DFT results

| Formula | Space group | System | Theory | Remark | Result |
|---|---|---|---|---|---|
| aluminum nitride (AlN) | - | Tc-for-Al substitution, net spin 0 μB at charge 0 and 1 μB at charge -1, in a metastable form at charge -1 | DD-r²SCAN + one-dimensional multiphonon theory with HSE06 coupling | a lower electronic state was found; from an extrapolated curve; such values missed their lab check badly, and real capture can be far faster | direct MPE electron capture cross section at room temperature (initial charge 0) 9.3e-20 cm² |
| InGaZnO4 | P2/m | N on O's site next to Sn on In's site, with its cations ordered, on the In site with 6 O neighbours at a mean 2.19 Å and the O site with 1 Ga + 3 In neighbours at a mean 2.15 Å, net spin 1 μB at charge +1 and 0 μB at charge 0 | r²SCAN + one-dimensional multiphonon theory with HSE06 coupling | the pair isn't bound at some charges; other routes probably dominate; such values missed their lab check badly, and real capture can be far faster | direct MPE electron capture cross section at room temperature (initial charge +1) 2.8e-19 cm² |
| hexagonal lanthanum oxide | - | C-for-La substitution, net spin 2 μB at charge -3 and 1 μB at charge -4 | r²SCAN + one-dimensional multiphonon theory with HSE06 coupling | the same atoms are lower as another defect; such values missed their lab check badly, and real capture can be far faster | direct MPE electron capture cross section at room temperature (initial charge -3) 3e-19 cm² |
| silicon (Si) | - | pair made of the C interstitial and Sb on a lattice site, net spin 1 μB at charge 0 and 0 μB at charge -1 | r²SCAN + one-dimensional multiphonon theory with HSE06 coupling | one charge would lose its carrier to a band; such values missed their lab check badly, and real capture can be far faster | direct MPE electron capture cross section at room temperature (initial charge 0) 1.6e-15 cm² |
| zinc oxide (ZnO) | - | pair made of a vacancy on the Zn sublattice and an Ag-for-Zn substitution, net spin 0 μB at charge -1 and 1 μB at charge -2 | DD-r²SCAN + one-dimensional multiphonon theory with HSE06 coupling | a lower electronic state was found; such values missed their lab check badly, and real capture can be far faster | direct MPE electron capture cross section at room temperature (initial charge -1) 1.7e-21 cm² |
| bixbyite indium oxide | Ia3̄, no. 206 | pair made of a vacancy on the In sublattice and a Ga-for-In substitution, on the In site with 6 O neighbours at a mean 2.18 Å and the In site with 6 O neighbours at a mean 2.19 Å, net spin 1 μB at charge -2 and 0 μB at charge -3, in a metastable form at charge -2 | HISS + one-dimensional multiphonon theory with HSE06 coupling | one charge is never the lowest (negative U); the host also self-traps holes; from an extrapolated curve; such values missed their lab check badly, and real capture can be far faster | hole capture cross section by direct multiphonon emission at room temperature for the defect in charge state -3 1.7e-15 cm² |
| monoclinic ZrO2 | P21/c | interstitial N, net spin 1 μB at charge +4 and 0 μB at charge +3, in a metastable form at charge +4 | HISS + one-dimensional multiphonon theory with HSE06 coupling | one charge is never the lowest (negative U); the host also self-traps holes; the repulsion is overstated; such values missed their lab check badly, and real capture can be far faster | hole capture cross section by direct multiphonon emission at room temperature for the defect in charge state +3 2.5e-22 cm² |
| gallium arsenide (GaAs) | - | Sn-for-As substitution, net spin 1 μB at charge 0 and 0 μB at charge -1 | r²SCAN + one-dimensional multiphonon theory with HSE06 coupling | depends on the cell's size; from an extrapolated curve; near or past the s-wave limit, so it only shows fast capture; such values missed their lab check badly, and real capture can be far faster | hole capture cross section by direct multiphonon emission at room temperature for the defect in charge state -1 1.8e-13 cm² |
| cubic Y2O3 | Ia-3 | Bi on Y's site, on the Y site with 6 O neighbours at a mean 2.28 Å, net spin 0 μB at charge 0 and 1 μB at charge -1 | r²SCAN + one-dimensional multiphonon theory with HSE06 coupling | one charge is never the lowest (negative U); such values missed their lab check badly, and real capture can be far faster | direct MPE electron capture cross section at room temperature (initial charge 0) 1.1e-15 cm² |
| low quartz (silica) | - | pair made of the Li interstitial and a N-for-O substitution, net spin 1 μB at charge +1 and 0 μB at charge 0 | r²SCAN + one-dimensional multiphonon theory with HSE06 coupling | from an extrapolated curve; such values missed their lab check badly, and real capture can be far faster | hole capture cross section by direct multiphonon emission at room temperature for the defect in charge state 0 1.3e-16 cm² |
| alpha-alumina | - | pair made of the H interstitial and a F-for-O substitution, net spin 1 μB at charge +3 and 0 μB at charge +2, in a metastable form at charge +3 | DD-r²SCAN + one-dimensional multiphonon theory with HSE06 coupling | the pair isn't bound at some charges; the repulsion is overstated; such values missed their lab check badly, and real capture can be far faster | hole capture cross section by direct multiphonon emission at room temperature for the defect in charge state +2 3.9e-20 cm² |
| gallium phosphide (GaP) | - | Rh-for-Ga substitution, net spin 1 μB at charge +1 and 0 μB at charge 0 | r²SCAN + one-dimensional multiphonon theory with HSE06 coupling | the spin is unsure; a lower electronic state was found; the carrier changes its orbital on the way; from an extrapolated curve; such values missed their lab check badly, and real capture can be far faster | hole capture cross section by direct multiphonon emission at room temperature for the defect in charge state 0 3.3e-15 cm² |
| 4H-silicon carbide | P6₃mc, no. 186 | pair made of a vacancy on the C sublattice and a N-for-C substitution, on the hexagonal site of C and the quasi-cubic site of C, net spin 0 μB at charge +3 and 1 μB at charge +2, in a metastable form at charge +2 | DD-r²SCAN + one-dimensional multiphonon theory with HSE06 coupling | the pair isn't bound at some charges; the repulsion is overstated; such values missed their lab check badly, and real capture can be far faster | hole capture cross section by direct multiphonon emission at room temperature for the defect in charge state +2 1.5e-21 cm² |
| m-hafnium oxide | - | pair made of a vacancy on the Hf sublattice and a W-for-Hf substitution, net spin 1 μB at charge -1 and 0 μB at charge -2 | HSE06 + one-dimensional multiphonon theory | one charge is never the lowest (negative U); the host also self-traps holes; from an extrapolated curve; near or past the s-wave limit, so it only shows fast capture; such values missed their lab check badly, and real capture can be far faster | hole capture cross section by direct multiphonon emission at room temperature for the defect in charge state -2 6.7e-13 cm²; hole capture cross section by direct multiphonon emission at 150 K for the defect in charge state -2 1.5e-12 cm²; hole capture cross section by direct multiphonon emission at 450 K for the defect in charge state -2 3.9e-13 cm²; nonradiative hole capture coefficient at room temperature, direct multiphonon emission, for a centre initially in charge state -2 4.5e-06 cm³/s; local Arrhenius activation energy of the cross-section for capturing a hole at charge -2, near 300 K -0.03 eV |
| β-silicon nitride | P6₃/m, no. 176 | pair made of a vacancy on the N sublattice and a Hf-for-Si substitution, on the N site with 3 Si neighbours at a mean 1.73 Å, net spin 0 μB at charge +1 and 1 μB at charge 0 | HSE06 + one-dimensional multiphonon theory | other routes probably dominate; such values missed their lab check badly, and real capture can be far faster | hole capture cross section by direct multiphonon emission at room temperature for the defect in charge state 0 3e-21 cm²; hole capture cross section by direct multiphonon emission at 150 K for the defect in charge state 0 1.6e-21 cm²; hole capture cross section by direct multiphonon emission at 450 K for the defect in charge state 0 7.3e-21 cm²; nonradiative hole capture coefficient at room temperature, direct multiphonon emission, for a centre initially in charge state 0 3.4e-14 cm³/s; local Arrhenius activation energy of the cross-section for capturing a hole at charge 0, near 300 K 0.04 eV |
| germanium (Ge) | - | pair made of N on a lattice site and Al on a lattice site, net spin 1 μB at charge -1 and 0 μB at charge -2 | HSE06 + one-dimensional multiphonon theory | one charge is never the lowest (negative U); the carrier changes its orbital on the way; from an extrapolated curve; other routes probably dominate; such values missed their lab check badly, and real capture can be far faster | hole capture cross section by direct multiphonon emission at room temperature for the defect in charge state -2 6.6e-15 cm²; hole capture cross section by direct multiphonon emission at 150 K for the defect in charge state -2 1.1e-14 cm²; hole capture cross section by direct multiphonon emission at 450 K for the defect in charge state -2 4.5e-15 cm²; nonradiative hole capture coefficient at room temperature, direct multiphonon emission, for a centre initially in charge state -2 1.2e-07 cm³/s; local Arrhenius activation energy of the cross-section for capturing a hole at charge -2, near 300 K -0.02 eV |
| zinc-blende ZnS | - | Pb-for-Zn substitution, net spin 0 μB at charge +2 and 1 μB at charge +1 | DD-r²SCAN + one-dimensional multiphonon theory with HSE06 coupling | other routes probably dominate; such values missed their lab check badly, and real capture can be far faster | hole capture cross section by direct multiphonon emission at room temperature for the defect in charge state +1 6.4e-22 cm² |
| β-gallium oxide | - | pair made of a vacancy on the Ga sublattice and a S-for-O substitution, on the Ga site with 4 O neighbours at a mean 1.84 Å and the O site with 3 Ga neighbours at a mean 1.87 Å, net spin 0 μB at charge +3 and 1 μB at charge +2 | HSE06 + one-dimensional multiphonon theory | it has rearranged away from the named sites; the same atoms are lower as another defect; one charge is never the lowest (negative U); one vibration describes it poorly; from an extrapolated curve; near or past the s-wave limit, so it only shows fast capture; such values missed their lab check badly, and real capture can be far faster | direct MPE electron capture cross section at room temperature (initial charge +3) 1.1e-13 cm²; direct MPE electron capture cross section at 450 K (initial charge +3) 1.7e-13 cm²; electron capture coefficient C_n at room temperature by direct multiphonon capture, initial charge state +3 2.4e-06 cm³/s; thermal activation energy of σ_n near 300 K, electron capture at q = +3 0.04 eV |
| CuAu-I ordered GaInAs₂ | - | Rh-for-Ga substitution, net spin 1 μB at charge +1 and 2 μB at charge 0 | r²SCAN + one-dimensional multiphonon theory with HSE06 coupling | the spin is unsure; from an extrapolated curve; such values missed their lab check badly, and real capture can be far faster | hole capture cross section by direct multiphonon emission at room temperature for the defect in charge state 0 2.8e-14 cm² |
| zircon-type ZrSiO₄ | - | vacancy on the Zr sublattice, net spin 1 μB at charge +1 and 0 μB at charge 0 | r²SCAN + one-dimensional multiphonon theory with HSE06 coupling | the spin is unsure; from an extrapolated curve; near or past the s-wave limit, so it only shows fast capture; such values missed their lab check badly, and real capture can be far faster | hole capture cross section by direct multiphonon emission at room temperature for the defect in charge state 0 1.3e-14 cm² |
| rhombohedral lanthanum aluminate | R3̄c, no. 167 | Co-for-Al substitution, net spin 0 μB at charge 0 and 1 μB at charge -1, in a metastable form at charge -1 | HSE06 + one-dimensional multiphonon theory | a lower electronic state was found; from an extrapolated curve; such values missed their lab check badly, and real capture can be far faster | direct MPE electron capture cross section at room temperature (initial charge 0) 6.8e-18 cm²; direct MPE electron capture cross section at 150 K (initial charge 0) 5e-18 cm²; direct MPE electron capture cross section at 450 K (initial charge 0) 1.1e-17 cm²; electron capture coefficient C_n at room temperature by direct multiphonon capture, initial charge state 0 1e-10 cm³/s; thermal activation energy of σ_n near 300 K, electron capture at q = 0 0.03 eV |
| h-BN | P63/mmc | interstitial H, net spin 1 μB at charge 0 and 0 μB at charge -1 | HSE06 + one-dimensional multiphonon theory | one charge is never the lowest (negative U); the carrier moves to other atoms on the way, and a lower barrier may exist; other routes probably dominate; such values missed their lab check badly, and real capture can be far faster | hole capture cross section by direct multiphonon emission at room temperature for the defect in charge state -1 1.9e-19 cm²; hole capture cross section by direct multiphonon emission at 150 K for the defect in charge state -1 2.7e-19 cm²; hole capture cross section by direct multiphonon emission at 450 K for the defect in charge state -1 2.2e-19 cm²; nonradiative hole capture coefficient at room temperature, direct multiphonon emission, for a centre initially in charge state -1 1.4e-12 cm³/s; local Arrhenius activation energy of the cross-section for capturing a hole at charge -1, near 300 K 0.00 eV |
| Si2N2O | Cmc21 | Cr on Si's site, net spin 3 μB at charge -1 and 4 μB at charge -2 | r²SCAN + one-dimensional multiphonon theory with HSE06 coupling | depends on where the coupling is taken; such values missed their lab check badly, and real capture can be far faster | direct MPE electron capture cross section at room temperature (initial charge -1) 2.3e-18 cm² |
| argutite (germanium dioxide) | - | Pd-for-Ge substitution, net spin 0 μB at charge 0 and 1 μB at charge -1 | r²SCAN + one-dimensional multiphonon theory with HSE06 coupling | such values missed their lab check badly, and real capture can be far faster | direct MPE electron capture cross section at room temperature (initial charge 0) 3.2e-17 cm² |